Computed values

With r²SCAN, we obtain for a Ga atom (bonded to 4 O; 3.74 Å from the defect) at an O vacancy holding two H (charge 0; as two H on metals; the missing O was bonded to 1 In and 2 Ga; nearest metals Ga at 1.8 Å, In at 2.1 Å, Ga at 2.5 Å, Zn at 3.3 Å and Ga at 3.4 Å) in amorphous mixed oxide of indium, gallium and zinc in the atomic proportions 2:3:1 (remark: not checked against measurements; a learned potential made the glass; with the core hole its sign may differ) a Ga 1s BE shift (initial state only) vs. mean Ga BE of the defect-free film of 0.19 eV and an initial-state gallium 1s core-electron binding energy minus that of the same atom without the defect of 0.00 eV.

With r²SCAN, we obtain for a Ga atom (bonded to 5 O; 3.45 Å from the defect) at an O vacancy holding one H (charge -1; as H on metal; the missing O was bonded to 1 In, 2 Ga and 1 Zn; nearest metals Zn at 1.8 Å, Ga at 2.2 Å, Ga at 2.4 Å, In at 2.5 Å and Ga at 2.9 Å) in amorphous InGaZnO4 (remark: not checked against measurements; a learned potential made the glass; it may ionize in a larger cell; metals trap two of the electrons, and in HSE06 such forms are almost never as stable as charge +1; includes a lasting rearrangement of the glass; without the cell's charged background, about 0.2 eV higher per unit of positive charge; with the core hole its sign may differ) a Ga 1s BE shift (initial state only) vs. mean Ga BE of the defect-free film of 0.28 eV and an initial-state gallium 1s core-electron binding energy minus that of the same atom without the defect of 0.22 eV.

Calculations on a Ga atom (bonded to 4 O; 3.88 Å from the defect) at interstitial H (charge -1; as a hydroxyl; nearest metals Ga at 2.2 Å, Ga at 2.7 Å, Ga at 3.0 Å, Ga at 3.2 Å and Ga at 3.3 Å) in amorphous Ga2O3 (a-Ga2O3) with r²SCAN (remark: not checked against measurements; a learned potential made the glass; metals trap two of the electrons, and in HSE06 such forms are almost never as stable as charge +1; includes a lasting rearrangement of the glass; without the cell's charged background, about 0.2 eV higher per unit of positive charge; with the core hole its sign may differ) yield a Ga 1s BE shift (initial state only) vs. mean Ga BE of the defect-free film of -0.18 eV and an initial-state gallium 1s core-electron binding energy minus that of the same atom without the defect of 0.13 eV.

Calculations on a Ga atom (bonded to 4 O; 2.49 Å from the defect) at interstitial H (charge +1; as a hydroxyl; nearest metals Ga at 2.4 Å, Ga at 2.5 Å, Ga at 2.5 Å, Ga at 2.7 Å and In at 3.2 Å) in amorphous In-Ga-Zn oxide (In:Ga:Zn = 1:3:2) with r²SCAN (remark: not checked against measurements; a learned potential made the glass; without the cell's charged background, about 0.2 eV higher per unit of positive charge; with the core hole its sign may differ) yield a Ga 1s BE shift (initial state only) vs. mean Ga BE of the defect-free film of 0.09 eV and an initial-state gallium 1s core-electron binding energy minus that of the same atom without the defect of 0.16 eV.

Calculations on a Ga atom (bonded to 5 O; 3.81 Å from the defect) at interstitial H (charge +1; as a hydroxyl; nearest metals In at 2.6 Å, In at 2.7 Å, In at 2.7 Å, Zn at 2.8 Å and Ga at 3.2 Å) in amorphous mixed oxide of indium, gallium and zinc in the atomic proportions 2:1:1 with r²SCAN (remark: not checked against measurements; a learned potential made the glass; without the cell's charged background, about 0.2 eV higher per unit of positive charge; with the core hole its sign may differ) yield a Ga 1s BE shift (initial state only) vs. mean Ga BE of the defect-free film of -0.21 eV and an initial-state gallium 1s core-electron binding energy minus that of the same atom without the defect of 0.15 eV.

Calculations on a Ga atom (bonded to 4 O; 2.14 Å from the defect) at an O vacancy (charge 0; the missing O was bonded to 2 Ga and 1 Zn; nearest metals Ga at 1.4 Å, Zn at 1.8 Å, Ga at 2.1 Å, Ga at 3.3 Å and Zn at 3.3 Å) in amorphous gallium-zinc oxide (1:1 Ga:Zn) with r²SCAN (remark: not checked against measurements; a learned potential made the glass; with the core hole its sign may differ) yield a Ga 1s BE shift (initial state only) vs. mean Ga BE of the defect-free film of -0.48 eV and an initial-state gallium 1s core-electron binding energy minus that of the same atom without the defect of -0.27 eV.

With r²SCAN, we obtain for a Ga atom (bonded to 4 O; 3.65 Å from the defect) at interstitial H (charge -1; as a hydroxyl; nearest metals Ga at 2.4 Å, Zn at 2.6 Å, In at 2.7 Å, In at 2.7 Å and Zn at 3.0 Å) in amorphous mixed oxide of indium, gallium and zinc in the atomic proportions 1:3:6 (remark: not checked against measurements; a learned potential made the glass; metals trap two of the electrons, and in HSE06 such forms are almost never as stable as charge +1; without the cell's charged background, about 0.2 eV higher per unit of positive charge; with the core hole its sign may differ) a Ga 1s BE shift (initial state only) vs. mean Ga BE of the defect-free film of -0.06 eV and an initial-state gallium 1s core-electron binding energy minus that of the same atom without the defect of 0.03 eV.

Calculations on a Ga atom (bonded to 4 O; 3.44 Å from the defect) at interstitial H (charge +1; as a hydroxyl; nearest metals Ga at 2.3 Å, Ga at 2.4 Å, Ga at 2.5 Å, Ga at 2.5 Å and Ga at 3.1 Å) in amorphous Ga-Zn oxide (Ga:Zn = 5:1) with r²SCAN (remark: not checked against measurements; a learned potential made the glass; without the cell's charged background, about 0.2 eV higher per unit of positive charge; with the core hole its sign may differ) yield a Ga 1s BE shift (initial state only) vs. mean Ga BE of the defect-free film of 0.02 eV and an initial-state gallium 1s core-electron binding energy minus that of the same atom without the defect of 0.18 eV.